- stannite Cu₂S₄SiZn (I4̄2m, No. 121): r²SCAN with spin–orbit coupling undoped Seebeck coefficient with scattering by density of states (900 K) -898 μV/K
- AlBi₃O₆ (Cmc2₁, No. 36): r²SCAN (remark: has imaginary modes) most imaginary phonon frequency -121 cm-1, highest phonon frequency 796 cm-1, highest longitudinal phonon frequency at gamma 796 cm-1
- Ca₃I₃P (I4₁32, No. 214): r²SCAN+rVV10 vibrational free energy (50 K) 24 meV/atom, vibrational free energy (100 K) 18 meV/atom, vibrational free energy (200 K) -6 meV/atom, vibrational free energy (298 K) -42 meV/atom, vibrational free energy (600 K) -196 meV/atom, vibrational free energy (1000 K) -460 meV/atom
- AsHoS (Pnma, No. 62): r²SCAN (remark: without LO-TO splitting) top optical phonon 271 cm-1
- Bi₂O₁₀Se₃ (C2/c, No. 15): r²SCAN mean linear thermal expansion at 300 K 12.6 ppm/K, mean linear thermal expansion from 300 to 1000 K 13.5 ppm/K, fully quasi harmonic thermal expansion at 300 K 13.7 ppm/K, mean Gruneisen parameter at 300 K 0.57, thermal pressure at 300 K 1.2 MPa/K, zero point swelling 0.58 % of volume
- GeSeTh (I4/mmm, No. 139): r²SCAN volume 24 Å³/atom
- infinite-layer CaCuO₂: r²SCAN thermal pressure at 300 K (a) 4.7 MPa/K, thermal pressure at 300 K (b) 4.7 MPa/K, thermal pressure at 300 K (c) 5.3 MPa/K
- AgSe₂Y (P2₁2₁2₁, No. 19): r²SCAN largest Pockels coefficient 1.58 pm/V, largest n3r 33.3 pm/V, largest n3r over the permittivity along the field 2.02 pm/V